According to HISS+SOC, the (001) surface of Sc2Zr2N3 (C2/m) (16.3 Å film) has a density of states N(E) averaged over approximately E$_F$ ± 0.2 eV of 0.314 states/eV per atom. According to r2SCAN+SOC, a tetragonal Cu$_3$Ge(100) slab (I4/mmm) (11.0 Å film) (remark: doubtful: it includes the strain energy of another functional's geometry) has a surface energy per unit area of 1.30 J m⁻². At the optB88-vdW level, an As substitutional on Sb in hexagonal Hf$_6$GaSb$_2$ (P$\bar{6}$2m) (1 in 6) shows a density of states N(E) averaged over approximately E$_F$ ± 0.4 eV of 0.391 states/eV per atom. At the DFT-r2SCAN level, an Ag substitutional on Au in trigonal Y$_3$AuZn$_2$ (P$\bar{3}$m1) (1 in 6) shows a cell parameter a of 5.053 Å, a unit-cell parameter c of 6.195 Å, an avg. dopant–NN distance (8 neighbors) of 3.119 Å and an atomic volume change ΔΩ/Ω$_0$ of 0.234 %.